Calculated properties

DFT-PBE run on lanthanum nickel tin oxide (La2NiSnO6) [P21/c], (010)-oriented surface, 8.7-Å-thick slab finished: average nearest-neighbour interatomic distance = 2.102 Å, slab thickness between the outermost nuclei = 7.790 Å, minimum distance between any two atoms = 1.980 Å
HSE06@PBE run on monoclinic HfO2, (001)-oriented surface, 5.2-Å-thick slab finished: E_vac − E_VBM = 8.37 eV
PBE0 run on lanthanum scandium gallium telluride (La3ScGa2Te9) [P31m] (remark: doubtful: it includes the strain energy of another functional's geometry) finished: mixing energy relative to LaScTe3 and LaGaTe3 in the P3m1 structure = 0.548 meV/atom
r²SCAN+rVV10 run on intermetallic Ag3In4Bi [Pm] finished: near-Fermi-level density of states (DOS, window half-width ≈ 0.4 eV) = 0.354 states/eV per atom